DFT results

Compound, Case, Theory, Remark, Result
bare α-Al2O3(0001), "O atom (bonded to C and Ti, and to Al of the surface; one of 3 alike) of intact adsorbed Ti(OiPr)4, coverage 0.73 per nm²", HSE06 ΔSCF on r2SCAN+rVV10 geometries, "its lab check passed, but had no case like this", BE(O 1s) relative to E_vac of the surface prior to adsorption (single-line experimental calibration) 536.93 eV; O 1s CLS relative to the substrate component 1.69 eV
an O vacancy near the interface of amorphous Al2O3 on amorphous InGaZn4O7, "2.2 Å into the amorphous InGaZn4O7 from interface 1, total charge +2, reaction: H in the O vacancy + H on a nearby anion → the vacancy + H2", DFT-HSE06, one path at one site in one model; not checked against measurements, reverse barrier 0.32 eV
α-cristobalite SiO2(101) with an F coverage of 4.9 nm⁻², "ligand transfer F* + SiCl4 → Cl* + SiFCl3, which hands Cl to a top Si atom (originally bonded to 3 O and 1 F), 1.63 nm² cell", ωB97M-V//r2SCAN+rVV10 with a CCSD(T) cluster correction, r2SCAN+rVV10 missed its lab check on barriers, "activation barrier relative to the adsorbed state 2.33 eV; transition state energy with respect to the separated reactants 1.96 eV; energy barrier of the back reaction from the adsorbed products 2.35 eV; overall barrier height with desorption, max(E_j − E_i) for state j after state i 2.33 eV"
amorphous indium gallium zinc oxide with an atomic ratio of In:Ga:Zn = 3:1:1, "O atom (neighbours Zn at 1.98 Å (which has 5 O), Zn at 2.05 Å (5 O), In at 2.08 Å (5 O), In at 2.46 Å (6 O)), defect-free, quenched sample 1, 1 eV broadening, energy scale calibrated to ZnO's measured peak", r2SCAN with half a core hole, such values missed their lab check; a learned potential made the glass, O K-edge onset energy (σ = 0.25 Mb) 531.39 eV; centroid energy of the O K-edge absorption spectrum between 528 and 548 eV 538.42 eV; position of the 1st of 3 absorption peaks at the O K edge 535.4 eV; O K-edge absorption peak energy (2nd of 3 peaks) 538.1 eV; O K-edge absorption peak energy (3rd of 3 peaks) 545.7 eV